First-principles data

Cd2GeTe4 in I-4
functional: r2SCAN
volume per atom: 33.8 Å³ per atom